First-principles data

Calculations on rhombohedral In₃Al₂AsSb₄ in R3m (biaxial ε∥ = -1%, (10-10) plane) with HSE06 yield a calculated min. direct gap of 0.296 eV. With DSH, we obtain for cubic MgInCl₃ in Pm-3m a calculated min. direct gap of 5.221 eV.